Calculated properties

crystal	system	method	remark	oxygen-17 quadrupolar coupling C_Q [MHz]
amorphous In-Ga-Zn-O (In:Ga:Zn = 1:2:1)	O atom (bonded to 1 Ga and 2 Zn; 3.28 Å from the defect) at an O vacancy holding one H (charge +1; as H on metal; the missing O was bonded to 1 In and 2 Ga; nearest metals Ga at 1.7 Å, In at 2.7 Å, Ga at 2.9 Å, Ga at 3.0 Å and Zn at 3.1 Å)	LAK on r²SCAN geometries	such values missed their lab check; a learned potential made the glass	4.77
amorphous Ga-Zn-O with Ga:Zn = 1:5	O atom (bonded to 4 Zn; 3.42 Å from the defect) at an O vacancy holding two H (charge 0; as two H on metals; the missing O was bonded to 1 Ga and 3 Zn; nearest metals Zn at 1.6 Å, Ga at 2.0 Å, Zn at 2.2 Å, Zn at 2.3 Å and Ga at 3.3 Å)	HSE06 on r²SCAN geometries	such values missed their lab check; a learned potential made the glass	1.72
amorphous In-Ga-O with In:Ga = 1:5	O atom (bonded to 3 Ga; 3.19 Å from the defect) at an O vacancy holding two H (charge +2; as one H on metal and a hydroxyl; the missing O was bonded to 3 Ga; nearest metals Ga at 1.8 Å, Ga at 2.1 Å, Ga at 2.1 Å, Ga at 3.1 Å and Ga at 3.6 Å)	LAK on r²SCAN geometries	such values missed their lab check; a learned potential made the glass	5.30
amorphous Ga-Zn oxide (Ga:Zn = 2:1)	O atom (bonded to 3 Ga at 1.81 to 2.16 Å), defect-free, quenched sample 8	LAK on r²SCAN geometries	such values missed their lab check; a learned potential made the glass	4.40